{"formula": "orthorhombic Co2PtNi4(100) surface", "sg": "No. 44", "case": "6.3 Å slab", "xc": "PBEsol", "surface formation energy [J m⁻²]": 2.60}
{"formula": "monoclinic In4TeSe2S", "sg": "No. 6", "case": "neutral point defect O_i, 32-atom simulation cell", "xc": "DD-r2SCANH+SOC", "theoretical largest eigenvalue gap in the neighborhood of the Fermi level [eV]": 1.353, "theoretical HOMO-LUMO gap [eV]": 1.353}
{"formula": "trigonal WMoS2SeTe", "sg": "No. 156", "xc": "HSE06", "theoretical HOMO-LUMO gap [eV]": 0.055}
{"formula": "tetragonal CoPdNi2(100) surface", "sg": "No. 119", "case": "7.1 Å slab", "xc": "HSE06", "theoretical band gap Eg [eV]": 0.00}
{"formula": "tetragonal Cu2Al(001) surface", "sg": "No. 141", "case": "22.2 Å slab", "xc": "vdW-DF3-opt1", "workfunction [eV]": 4.56}
{"formula": "monoclinic Mg2Y2Rh4SnSi3", "sg": "No. 8", "xc": "r2SCAN", "mean density of states in a window of roughly ±0.4 eV centred on EF [states/eV per atom]": 0.423, "ΔH_mix relative to MgYRh2Sn2 (P-3m1) and MgYRh2Si2 (P-3m1) [meV per atom]": 6.024}
{"formula": "CoNi2Zn", "sg": "I4/mmm", "xc": "PBEsol", "remark": "without LO-TO splitting", "highest phonon wavenumber at q = 0 (without LO–TO splitting) [cm⁻¹]": 285}
{"formula": "monoclinic AgPd3Au2Sn8", "sg": "No. 6", "xc": "PET-MAD-S 1.6 (machine-learned potential)", "atomic volume [A^3/atom]": 22.5}